Simulation summary

* 64.5ZnO-9.3In2O3-13.1SnO2-13.1WO3 glass (mol%): r2SCAN meta-GGA (remark: a learned potential made the glass) ε_s 15.4
* amorphous Hf78Al22 oxynitride with 17% N: r2SCAN meta-GGA (remark: a learned potential made the glass) ε_s 18.9
* amorphous Si54Al26La14B6 oxynitride with 45% N: r2SCAN meta-GGA (remark: a learned potential made the glass) ε_s 10.1
* 30.9In2O3-35.3SnO2-16.2Al2O3-17.6ZnO glass (mol%): r2SCAN meta-GGA (remark: a learned potential made the glass) ε_s 13.7
* melt-quenched amorphous Si36.8O42.3N20.9: r2SCAN meta-GGA (remark: a learned potential made the glass) ε_s 5.07
* 39.9In2O3-35SiO2-25.2WO3 glass (mol%): r2SCAN meta-GGA (remark: a learned potential made the glass) ε_s 11.2
* amorphous In41Zn40Hf19 oxide: r2SCAN meta-GGA (remark: a learned potential made the glass) ε_s 16.6
* 93HfO2-7BaO glass (mol%): r2SCAN meta-GGA (remark: a learned potential made the glass) ε_s 18.8
* 40.2La2O3-42.5TiO2-17.3Al2O3 glass (mol%): r2SCAN meta-GGA (remark: a learned potential made the glass) ε_s 20.1
* 51HfO2-40SiO2-9ZrO2 glass (mol%): r2SCAN meta-GGA (remark: a learned potential made the glass) ε_s 11.9
* 75.3SiO2-17.6B2O3-7.1GeO2 glass (mol%): r2SCAN meta-GGA (remark: a learned potential made the glass) ε_s 3.67
* 63SiO2-22MgO-15ZrO2 glass (mol%): r2SCAN meta-GGA (remark: a learned potential made the glass) ε_s 6.45
* B46C15N10H29 glass (mass density 1.851 g cm⁻³): r2SCAN meta-GGA (remark: a learned potential made the glass) ε_s 6.89
* 53SnO2-47ZnO glass (mol%): r2SCAN meta-GGA (remark: a learned potential made the glass) ε_s 14.8
* 83SiO2-9.9Al2O3-7Na2O glass (mol%): r2SCAN meta-GGA (remark: a learned potential made the glass) ε_s 4.85
* Al0.58Si0.42O0.946N0.509 glass: r2SCAN meta-GGA (remark: a learned potential made the glass) ε_s 8.18